{"formula": "Zn₈Hg₇SrS₁₆", "sg": "P1, no. 1", "xc": "r²SCANh", "enthalpy of formation [eV per atom]": -0.70}
{"formula": "monoclinic copper difluoride", "sg": "P2₁/c, no. 14", "lab value": "formation enthalpy -126.9 kcal/mol (298 K)", "xc": "r2SCAN meta-GGA", "enthalpy of formation [eV per atom]": -1.83}
{"formula": "FeTlF₆", "sg": "R-3, no. 148", "xc": "HSE06 hybrid DFT", "enthalpy of formation [eV per atom]": -2.26}
{"formula": "Nb3Sb2Te5", "sg": "Pm-3m", "case": "no spin", "xc": "r²SCAN+rVV10", "enthalpy of formation [eV per atom]": -0.49}
{"formula": "ZrTeSe", "sg": "P2₁/m, no. 11", "xc": "r²SCAN+rVV10", "enthalpy of formation [eV per atom]": -1.30}
{"formula": "CdMgSeS", "sg": "Pna2₁, no. 33", "xc": "r2SCAN meta-GGA", "enthalpy of formation [eV per atom]": -1.17}
{"formula": "AlInS₃", "sg": "P6₁, no. 169", "xc": "r2SCAN meta-GGA", "enthalpy of formation [eV per atom]": -1.02}
{"formula": "Ge2TeSe", "sg": "R3m", "xc": "r²SCAN+rVV10", "enthalpy of formation [eV per atom]": -0.10}
{"formula": "Sn₈Fe₇NiCu₁₆Se₃₂", "sg": "Cm, no. 8", "xc": "r2SCAN meta-GGA", "enthalpy of formation [eV per atom]": -0.35}
{"formula": "CuAg₂SbS₄", "sg": "I-4, no. 82", "xc": "r²SCAN+rVV10", "enthalpy of formation [eV per atom]": -0.21}
{"formula": "SmCu6In6", "sg": "Immm", "xc": "r2SCAN meta-GGA", "enthalpy of formation [eV per atom]": -0.20}
{"formula": "Cu2GaAlS4", "sg": "I-4", "xc": "r²SCAN+rVV10", "enthalpy of formation [eV per atom]": -0.84}